Task: estimate the r2SCAN+SOC result for a neutral aluminum-on-gold antisite (8-fold site) in YAu2Al4Si [P4/nmm, tetragonal] (32-atom supercell, elemental reference states) (remark: doubtful: it includes the strain energy of another functional's geometry).
Answer: ΔE_f 2.7 eV

Task: estimate the HSE06 result for antimony substituting for zinc in ordered Mg0.5Hg0.25Zn0.25S [I-42m, tetragonal] (1 out of 5) (remark: doubtful).
Answer: total spin moment m_s of the cell 1 μ_B